DFT results

HSE06+rVV10 on r2SCAN+rVV10 geometries gives one Sn atom on suspended single-layer 1H-WS2 with two adjacent S2 double vacancies, each an empty column (remark: the same calculation in r2SCAN+rVV10 missed its lab check; a lower state that displaces an atom of the sheet isn't counted) a binding energy (at its deepest site, against the free atom, positive if bound) of 3.73 eV and an energy relative to an adatom on the pristine sheet (at its deepest site) of -2.75 eV.